Simulation summary

CoFeB8 in P-4m2, no. 115, (112) face by DFT (r2SCAN) => work function 4.63 eV
Ti4HfN5 in R-3m, no. 166, (01-18) face by DFT (r2SCAN) => work function 3.81 eV